Simulation summary

rev-vdW-DF2 run on elementary step SiI4* + * → SiI3* + I* on tetragonal MoSi2(112) with Si termination (remark: the saddle is mainly another motion than the bond's breaking) finished: d(I–Si) at the transition state for the bond being cleaved = 3.12 Å, TS imaginary mode frequency with a frozen slab (absolute value) = 33 cm^-1, net QTAIM charge on the adsorbate in the transition state = -0.81 e, change in forward activation energy on including zero-point energy = 0.00 eV